Q: What does DFT-PBEsol give for Y3In3ZrTe8 (R-3m)?
A: The lowest ω_opt(Γ) (< 0 if imaginary) is 35.63 1/cm.

Task: estimate the PET-OMat-S (machine-learned potential) result for MgGeN2 (P6_3/mmc).
Answer: lowest ω_opt(Γ) (< 0 if imaginary) -155.1 1/cm

Task: estimate the PET-OMAD-S (machine-learned potential) result for fluorite-type PtSn2 (Fm-3m).
Answer: lowest ω_opt(Γ) (< 0 if imaginary) 128.4 1/cm

Q: What does vdW-DF-C09 give for PtAu2 (P-3m1)?
A: The lowest ω_opt(Γ) (< 0 if imaginary) is 51.96 1/cm.

Q: What does DFT-r2SCAN give for InGa6P5As2 (R3m) (under uniaxial strain of -2.25% in the [11-20] direction, other dimensions fixed)?
A: The lowest ω_opt(Γ) (< 0 if imaginary) is 35.45 1/cm.

Q: What does DFT-r2SCAN give for NiAu2Cu (Pmmm)?
A: The lowest ω_opt(Γ) (< 0 if imaginary) is 80.85 1/cm.

Q: What does DFT-r2SCAN give for Sr3CaBr8 (I4/mmm) (under uniaxial strain of +3% in the [001] direction, other dimensions fixed)?
A: The lowest ω_opt(Γ) (< 0 if imaginary) is -32.25 1/cm.

Q: What does DFT-r2SCAN give for K2VMnF6 (Fm-3m)?
A: The lowest ω_opt(Γ) (< 0 if imaginary) is -42.20 1/cm.